{"formula": "CuAg3Mo2Te8", "sg": "F222", "xc": "SevenNet-0 (machine-learned potential)", "remark": "doubtful: it includes the strain energy of another functional's geometry", "energy relative to the composition-weighted average of Cu2MoTe4 and Ag2MoTe4 in their P-42m forms [meV atom⁻¹]": -2.632}
{"formula": "MoAgCuTe4", "sg": "P222", "xc": "r2SCANh", "remark": "doubtful: it includes the strain energy of another functional's geometry", "energy relative to the composition-weighted average of Cu2MoTe4 and Ag2MoTe4 in their P-42m forms [meV atom⁻¹]": -2.278}